Formula & System & Method & Remark & E_seg,min (from a bulk Al substitutional site, negative if bound) [eV] \\
\hline
Ga-doped Al Σ5 (210)[001] symmetric tilt grain boundary (fcc) & Γ = 1/0.89 atoms/nm² & PBEsol & the same calculation in r2SCAN missed its lab check & -0.21 \\